With r2SCAN+rVV10, we obtain for the reaction Si-O + H2O → Si-OH + H-O of one molecule with one Si-O bond in amorphous-phase CaMgSi2O6 (at one 1.61 Å bond picked for a low transition state, with the attacked Si bonded to 4 O, and the leaving O to 1 Si and 3 Ca at angles of 94°, 105° and 136° to the bond, in the product) (remark: a learned potential made the glass; other bonds change too; the attacked bond doesn't fully break) a net Bader charge of the silicon atom under attack of 3.22 e, a net Bader charge on the departing O of -1.49 e, an AIM charge on the oxygen atom from the reactant molecule of -1.49 e and a partial charge (Bader) on the transferred H of 0.65 e.
Calculations on the reaction Si-O + H2O → Si-OH + H-O of one molecule with one Si-O bond in carbon-doped oxide (SiCOH) with two CH3 for every three Si (amorphous Si27C18O45H54 model) (at one 1.63 Å bond picked as typical, with the attacked Si bonded to 3 O and 1 C, and the leaving O to 2 Si at an angle of 145° to the bond, in the product) with r2SCAN+rVV10 (remark: the glass is a bond-switching model) yield a net Bader charge of the silicon atom under attack of 3.14 e, a net Bader charge on the departing O of -1.48 e, an AIM charge on the oxygen atom from the reactant molecule of -1.46 e and a partial charge (Bader) on the transferred H of 0.67 e.
With r2SCAN+rVV10, we obtain for the reaction Si-O + HF → Si-F + H-O of one molecule with one Si-O bond in H-containing amorphous SiOCN (11 at.% H, simulated as Si40O40N18C10H14) (at one 1.64 Å bond picked for a low product, with the attacked Si bonded to 3 O and 1 C, and the leaving O to 2 Si at an angle of 144° to the bond, before the molecule comes) (remark: the glass is a bond-switching model) a net Bader charge of the silicon atom under attack of 3.09 e and a net Bader charge on the departing O of -1.63 e.
With r2SCAN+rVV10, we obtain for the reaction Si-N + H2O → Si-OH + H-N of one molecule with one Si-N bond in hydrogenated amorphous silicon carbonitride (SiCN:H) with 21% H (modelled as Si46N32C26H28) (at one 1.84 Å bond picked for a low transition state, with the attacked Si bonded to 1 N and 3 C, and the leaving N to 3 Si at angles of 84° and 132° to the bond, at the transition state) (remark: the glass is a bond-switching model) a net Bader charge of the silicon atom under attack of 2.80 e, a net Bader charge on the departing N of -2.15 e, an AIM charge on the oxygen atom from the reactant molecule of -1.43 e and a partial charge (Bader) on the transferred H of 0.65 e.
Calculations on the reaction Si-N + H2 → Si-H + H-N of one molecule with one Si-N bond in amorphous hydrogenated silicon nitride (SiN:H) with 20 atomic percent hydrogen (simulation cell Si44N62H26) (at one 1.88 Å bond picked for a low transition state, with the attacked Si bonded to 4 N, and the leaving N to 3 Si at angles of 119° and 129° to the bond, at the transition state) with r2SCAN+rVV10 (remark: the glass is a bond-switching model) yield a net Bader charge of the silicon atom under attack of 3.04 e, a net Bader charge on the departing N of -2.19 e, a Bader charge on the attacking H atom of the molecule of -0.08 e and a partial charge (Bader) on the transferred H of -0.02 e.
With r2SCAN+rVV10, we obtain for the reaction Si-O + H2 → Si-H + H-O of one molecule with one Si-O bond in amorphous organosilica (SiCOH) with a quarter of its siloxane linkages replaced by Si-CH2-Si (represented by Si32C16O48H32) (at one 1.63 Å bond picked as typical, with the attacked Si bonded to 4 O, and the leaving O to 2 Si at an angle of 144° to the bond, at the transition state) (remark: the glass is a bond-switching model) a net Bader charge of the silicon atom under attack of 3.22 e, a net Bader charge on the departing O of -1.54 e, a Bader charge on the attacking H atom of the molecule of -0.64 e and a partial charge (Bader) on the transferred H of 0.60 e.
Calculations on the reaction Si-N + HCl → Si-Cl + H-N of one molecule with one Si-N bond in hydrogenated amorphous silicon carbonitride (a-SiCN:H, 39 at.% H, Si36N22C28H54 cell) (at one 1.77 Å bond picked as typical, with the attacked Si bonded to 1 N and 3 C, and the leaving N to 3 Si at angles of 113° and 119° to the bond, with the molecule beside it, before it reacts) with r2SCAN+rVV10 (remark: the glass is a bond-switching model) yield a net Bader charge of the silicon atom under attack of 2.87 e, a net Bader charge on the departing N of -2.33 e, an AIM charge on the chlorine atom from the reactant molecule of -0.33 e and a partial charge (Bader) on the transferred H of 0.32 e.
With r2SCAN+rVV10, we obtain for the reaction Si-O + HF → Si-F + H-O of one molecule with one Si-O bond in P-doped silica glass (PSG, atomic P/Si = 1/8, Si32P4O74 supercell) (at one 1.63 Å bond picked for a low transition state, with the attacked Si bonded to 4 O, and the leaving O to 2 Si at an angle of 127° to the bond, with the molecule beside it, before it reacts) (remark: the glass is a bond-switching model) a net Bader charge of the silicon atom under attack of 3.27 e, a net Bader charge on the departing O of -1.62 e, an AIM charge on the fluorine atom from the reactant molecule of -0.78 e and a partial charge (Bader) on the transferred H of 0.75 e.